Calculations on Se incorporated on the Te sublattice in a sheet of GeTe (25% Se-doped) with HSE06 (remark: doubtful) yield an ionization energy of 5.90 eV.